Calculated properties

[HSE06@PBE] Ga6S7 in P21/m (remark: doubtful: the step to a band edge, which was taken from another method's bands, may not hold here): calculated band gap = 0.58 eV
[r²SCAN] elemental selenium (Se) in Pm-3m, under 1 GPa: density = 5.972 g/cm³, mean distance to the nearest neighbour = 2.800 Å, shortest distance from Se to another atom = 2.800 Å; vs observed: Se (metallic, P3121) at ambient pressure: density 4.79 g/cm³ (298 K)
[HSE06@PBE] 8H-zinc monosulfide in P63mc, under 4 GPa: calculated band gap = 3.67 eV; vs observed: ZnS (8H, P63mc) at ambient pressure: band gap 3.83 eV
[PET-OMAD-S+D3(BJ) (machine-learned potential)] SnF2Br2 in Cmmm, biaxially strained by +2.4% in the (010) plane: energy relative to the unstrained cell = 10.07 meV/atom, mean in-plane stress, positive in tension = 2.397 GPa
[PET-OMAD-S (machine-learned potential)] AuCuSn2 in P-3m1: elastic constant C44 = 36.41 GPa
[r²SCAN] NaH2N in I-4, under 2 GPa (remark: doubtful): hole mass (harmonic mean over directions) = 4.826 m_e
[LAK] GeSnS2Se2, atomically thin sheet: electron affinity = 5.44 eV
[WC] RbAu3Se2 in P-3m1, +1.5% uniaxial strain along [0001], other dimensions held: calculated band gap = 1.11 eV